crystal & space group & case & method & remark & result \\
\hline
CoRu3Ni3 & Imm2 & - & HSE06 hybrid DFT & doubtful: the cell isn't fully relaxed & ΔEf 0.09 eV atom⁻¹ \\
Ca2Ir2Ni (100) & Immm & slab thickness = 10.8 Å & WC & doubtful & average DOS within approximately ±0.2 eV of the Fermi level 0.807 states/eV per atom \\